compound & case & method & remark & lg of the uptake rate on surface-oxidised TiN relative to that on SiO2, at 250 °C & lg of the uptake rate on surface-oxidised TiN relative to that on SiO2, at 400 °C & lg of the uptake rate on surface-oxidised TiN relative to that on SiO2, at 550 °C \\
\hline
TiN(111) having a complete layer of O at the next N positions with H on one O in three, as against amorphous SiO2 with 4.1 OH/nm² & initial uptake of MoCl5 with no inhibitor, under 10 Pa of precursor & transition-state theory on rev-vdW-DF2//r2SCAN+rVV10 (no better than guessing on published processes) & this method missed its lab check on sticking probabilities; first steps on ideal surfaces, not a film's selectivity; one patch of a glass that a learned potential made; the slab has a lower form; this approach missed its lab check on selectivity; uptake on SiO2 may be too low & 2.0 & 2.5 & 2.8 \\